Formula	System	Theory	MeCp-Zr-MeCp angle [degrees]	MeCp-Zr-O angle [degrees]
gaseous Zr(MeCp)2Me(OMe)	name: methoxo(methyl)bis(methylcyclopentadienyl)zirconium	ωB97X-D3(BJ)	130	108